Calculated properties

crystal  system  functional  remark  result
amorphous InGaZnO_x (In/Ga/Zn molar ratio 1/2/1)  Ga atom (with a share of the trapped electrons; neighbours O at 1.89, 1.97 and 2.02 Å; H at 2.05 Å; nearest metal Ga at 2.40 Å; 1.69 Å from the defect) at an O vacancy holding one H (charge -1; as H on metal; the missing O was bonded to 1 In and 2 Ga; nearest metals Ga at 1.7 Å, Ga at 2.1 Å, Ga at 2.5 Å, In at 3.2 Å and In at 3.4 Å)  LAK on r²SCAN geometries  such values missed their lab check; a learned potential made the glass; metals trap two of the electrons, and in HSE06 such forms are almost never as stable as charge +1; includes a lasting rearrangement of the glass  quadrupole interaction constant C_Q of the ⁷¹Ga nucleus -34.1 MHz; quadrupole asymmetry parameter η 0.26
amorphous InGaZnO_x (In/Ga/Zn molar ratio 2/1/3)  Ga atom (bonded to 4 O; 3.54 Å from the defect) at an O vacancy holding one H (charge -1; as H on metal; the missing O was bonded to 2 In and 2 Zn; nearest metals Zn at 1.8 Å, Zn at 1.9 Å, In at 2.4 Å, In at 3.1 Å and Zn at 3.5 Å)  DFT (r2SCAN)  such values missed their lab check; a learned potential made the glass; the structure isn't a minimum in HSE06; it may ionize in a larger cell; metals trap two of the electrons, and in HSE06 such forms are almost never as stable as charge +1  quadrupole interaction constant C_Q of the ⁷¹Ga nucleus 8.6 MHz; quadrupole asymmetry parameter η 0.73
amorphous InGaZnO_x (In/Ga/Zn molar ratio 4/1/1)  Ga atom (with a share of the trapped electrons; neighbours O at 1.82, 1.84 and 1.95 Å; nearest metal In at 2.60 Å; 1.47 Å from the defect) at an O vacancy with one H 3.2 Å away (charge -1; as H on metal; the missing O was bonded to 2 In, 1 Ga and 1 Zn; the metals nearest to the vacant site are Ga at 1.5 Å, In at 1.9 Å, In at 2.1 Å, Ga at 3.7 Å and In at 3.8 Å)  HSE06 on r²SCAN geometries  such values missed their lab check; a learned potential made the glass; it may ionize in a larger cell; metals trap two of the electrons, and in HSE06 such forms are almost never as stable as charge +1; includes a lasting rearrangement of the glass; the sign means little, as η is near 1  quadrupole interaction constant C_Q of the ⁷¹Ga nucleus 20.5 MHz; quadrupole asymmetry parameter η 1
amorphous oxide of In and Ga in the atomic ratio 1:5  Ga atom (bonded to 5 O at 1.87 to 2.12 Å), defect-free, quenched sample 7  LAK on r²SCAN geometries  such values missed their lab check; a learned potential made the glass  quadrupole interaction constant C_Q of the ⁷¹Ga nucleus 23.2 MHz
amorphous oxide of Ga and Zn in the atomic ratio 2:1  Ga atom (bonded to 4 O at 1.79 to 1.88 Å), defect-free, quenched sample 7  r²SCAN with semicore states  such values missed their lab check; a learned potential made the glass  quadrupole interaction constant C_Q of the ⁷¹Ga nucleus 20.1 MHz
Ga2O3 in the amorphous state  Ga atom (bonded to 4 O; to 5 O without the defect; 2.28 Å from the defect) at an O vacancy (charge +2; the missing O was bonded to 3 Ga; nearest metals Ga at 2.3 Å, Ga at 2.3 Å, Ga at 2.5 Å, Ga at 3.1 Å and Ga at 3.1 Å)  DFT (r2SCAN)  such values missed their lab check; a learned potential made the glass  quadrupole interaction constant C_Q of the ⁷¹Ga nucleus -16.5 MHz; quadrupole asymmetry parameter η 0.86
amorphous oxide of In and Ga in the atomic ratio 2:1  Ga atom (bonded to 4 O; 2.59 Å from the defect) at interstitial H (charge +1; as a hydroxyl; nearest metals Ga at 2.3 Å, In at 2.4 Å, Ga at 2.6 Å, In at 3.0 Å and In at 3.4 Å)  DFT (r2SCAN)  such values missed their lab check; a learned potential made the glass  quadrupole interaction constant C_Q of the ⁷¹Ga nucleus 10.1 MHz; quadrupole asymmetry parameter η 0.33
amorphous oxide of In and Ga in the atomic ratio 1:2  Ga atom (neighbours O at 1.89, 1.92, 1.97 and 2.13 Å; H at 1.68 Å; nearest metal Ga at 3.02 Å; 1.68 Å from the defect) at an O vacancy with one H 3.6 Å away (charge -1; as H on metal; the missing O was bonded to 1 In and 2 Ga; the metals nearest to the vacant site are In at 1.5 Å, Ga at 1.7 Å, In at 2.5 Å, Ga at 3.0 Å and Ga at 3.3 Å)  DFT (r2SCAN)  such values missed their lab check; a learned potential made the glass; metals trap two of the electrons, and in HSE06 such forms are almost never as stable as charge +1  quadrupole interaction constant C_Q of the ⁷¹Ga nucleus -18.2 MHz; quadrupole asymmetry parameter η 0.76
amorphous oxide of In and Ga in the atomic ratio 3:1  Ga atom (bonded to 5 O; 3.98 Å from the defect) at an O vacancy holding one H (charge +1; as H on metal; the missing O was bonded to 3 In and 1 Ga; nearest metals In at 2.1 Å, In at 2.1 Å, Ga at 2.4 Å, In at 2.6 Å and In at 3.6 Å)  DFT (r2SCAN)  such values missed their lab check; a learned potential made the glass; the sign means little, as η is near 1  quadrupole interaction constant C_Q of the ⁷¹Ga nucleus 13.4 MHz; quadrupole asymmetry parameter η 0.98
amorphous InGaZnO4  Ga atom (bonded to 5 O; 3.01 Å from the defect) at an O vacancy with one H 2.3 Å away (charge -1; as H on metal; the missing O was bonded to 1 In and 2 Ga; the metals nearest to the vacant site are Ga at 1.5 Å, Zn at 1.6 Å, Zn at 2.3 Å, Ga at 2.5 Å and Ga at 3.0 Å)  DFT (r2SCAN)  such values missed their lab check; a learned potential made the glass; metals trap two of the electrons, and in HSE06 such forms are almost never as stable as charge +1  quadrupole interaction constant C_Q of the ⁷¹Ga nucleus 14.0 MHz; quadrupole asymmetry parameter η 0.34
amorphous oxide of In and Ga in the atomic ratio 1:1  Ga atom (neighbours O at 1.83, 1.83 and 1.86 Å; H at 1.56 Å; nearest metal Ga at 3.13 Å; 1.56 Å from the defect) at an O vacancy holding one H (charge +1; as H on metal; the missing O was bonded to 2 In and 2 Ga; nearest metals Ga at 1.6 Å, In at 2.2 Å, In at 2.3 Å, Ga at 2.6 Å and Ga at 3.6 Å)  HSE06 on r²SCAN geometries  such values missed their lab check; a learned potential made the glass  quadrupole interaction constant C_Q of the ⁷¹Ga nucleus -12.5 MHz; quadrupole asymmetry parameter η 0.57
amorphous In-Ga-Zn oxide (In:Ga:Zn = 1:1:2)  Ga atom (bonded to 4 O; 3.19 Å from the defect) at an O vacancy holding one H (charge +1; as H on metal; the missing O was bonded to 2 Ga and 1 Zn; nearest metals Ga at 1.8 Å, Zn at 2.2 Å, Ga at 2.9 Å, Zn at 3.1 Å and Zn at 3.2 Å)  DFT (r2SCAN)  such values missed their lab check; a learned potential made the glass; includes a lasting rearrangement of the glass; the sign means little, as η is near 1  quadrupole interaction constant C_Q of the ⁷¹Ga nucleus 21.6 MHz; quadrupole asymmetry parameter η 1
amorphous oxide of Ga and Zn in the atomic ratio 1:2  Ga atom (bonded to 4 O at 1.81 to 1.87 Å), defect-free, quenched sample 3  LAK on r²SCAN geometries  such values missed their lab check; a learned potential made the glass  quadrupole interaction constant C_Q of the ⁷¹Ga nucleus -14.6 MHz
amorphous InGaZnO_x (In/Ga/Zn molar ratio 1/4/1)  Ga atom (bonded to 5 O at 1.84 to 2.22 Å), defect-free, quenched sample 4  r²SCAN with semicore states  such values missed their lab check; a learned potential made the glass  quadrupole interaction constant C_Q of the ⁷¹Ga nucleus -6.8 MHz
amorphous In-Ga-Zn oxide (In:Ga:Zn = 1:3:6)  Ga atom (bonded to 4 O at 1.85 to 1.91 Å), defect-free, quenched sample 5  LAK on r²SCAN geometries  such values missed their lab check; a learned potential made the glass  quadrupole interaction constant C_Q of the ⁷¹Ga nucleus 14.4 MHz
amorphous InGaZnO_x (In/Ga/Zn molar ratio 2/3/1)  Ga atom (with a share of the trapped electrons; neighbours O at 1.86, 1.88 and 1.89 Å; nearest metal Zn at 2.45 Å; 1.65 Å from the defect) at an O vacancy (charge 0; the missing O was bonded to 2 In, 1 Ga and 1 Zn; nearest metals Zn at 1.6 Å, Ga at 1.7 Å, In at 2.4 Å, In at 2.6 Å and In at 3.5 Å)  HSE06 on r²SCAN geometries  such values missed their lab check; a learned potential made the glass; the sign means little, as η is near 1  quadrupole interaction constant C_Q of the ⁷¹Ga nucleus -6.6 MHz; quadrupole asymmetry parameter η 0.93
amorphous InGaZnO_x (In/Ga/Zn molar ratio 3/1/2)  Ga atom (bonded to 4 O; 2.96 Å from the defect) at an O vacancy holding one H (charge -1; as H on metal; the missing O was bonded to 1 In and 2 Zn; nearest metals Zn at 1.8 Å, In at 1.9 Å, Zn at 1.9 Å, In at 3.1 Å and Ga at 3.5 Å)  DFT (r2SCAN)  such values missed their lab check; a learned potential made the glass; it may ionize in a larger cell; metals trap two of the electrons, and in HSE06 such forms are almost never as stable as charge +1  quadrupole interaction constant C_Q of the ⁷¹Ga nucleus 6.0 MHz; quadrupole asymmetry parameter η 0.66
amorphous InGaZnO_x (In/Ga/Zn molar ratio 2/1/1)  Ga atom (bonded to 4 O; 3.42 Å from the defect) at an O vacancy (charge +2; the missing O was bonded to 2 Ga and 1 Zn; nearest metals Ga at 1.8 Å, Zn at 1.9 Å, Ga at 2.7 Å, Ga at 2.7 Å and Ga at 3.4 Å)  HSE06 on r²SCAN geometries  such values missed their lab check; a learned potential made the glass  quadrupole interaction constant C_Q of the ⁷¹Ga nucleus 12.1 MHz
amorphous oxide of Ga and Zn in the atomic ratio 5:1  Ga atom (bonded to 5 O; to 4 O without the defect; 1.77 Å from the defect) at an O vacancy (charge +2; the missing O was bonded to 3 Ga; nearest metals Ga at 1.8 Å, Ga at 2.0 Å, Ga at 2.4 Å, Ga at 3.2 Å and Ga at 3.2 Å)  DFT (r2SCAN)  such values missed their lab check; a learned potential made the glass  quadrupole interaction constant C_Q of the ⁷¹Ga nucleus -6.4 MHz; quadrupole asymmetry parameter η 0.69
amorphous oxide of Ga and Zn in the atomic ratio 1:5  Ga atom (bonded to 4 O; 3.08 Å from the defect) at an O vacancy (charge +2; the missing O was bonded to 1 Ga and 3 Zn; nearest metals Zn at 2.3 Å, Zn at 2.4 Å, Zn at 2.5 Å, Ga at 3.1 Å and Zn at 3.4 Å)  DFT (r2SCAN)  such values missed their lab check; a learned potential made the glass; includes a lasting rearrangement of the glass  quadrupole interaction constant C_Q of the ⁷¹Ga nucleus 23.5 MHz; quadrupole asymmetry parameter η 0.21
amorphous Ga-Zn oxide (Ga:Zn = 1:1)  Ga atom (bonded to 4 O; 3.94 Å from the defect) at an O vacancy (charge 0; the missing O was bonded to 1 Ga and 3 Zn; nearest metals Zn at 1.4 Å, Zn at 1.8 Å, Zn at 2.1 Å, Ga at 2.2 Å and Ga at 3.5 Å)  LAK on r²SCAN geometries  such values missed their lab check; a learned potential made the glass  quadrupole interaction constant C_Q of the ⁷¹Ga nucleus -14.5 MHz
amorphous In-Ga-Zn oxide (In:Ga:Zn = 1:1:4)  Ga atom (neighbours O at 1.83, 1.85 and 1.87 Å; H at 1.61 Å; nearest metal Zn at 3.02 Å; 1.61 Å from the defect) at an O vacancy holding one H (charge +1; as H on metal; the missing O was bonded to 2 Ga and 2 Zn; nearest metals Ga at 1.8 Å, Ga at 1.9 Å, Zn at 2.5 Å, Zn at 2.7 Å and Zn at 3.3 Å)  LAK on r²SCAN geometries  such values missed their lab check; a learned potential made the glass; includes a lasting rearrangement of the glass  quadrupole interaction constant C_Q of the ⁷¹Ga nucleus 9.7 MHz; quadrupole asymmetry parameter η 0.64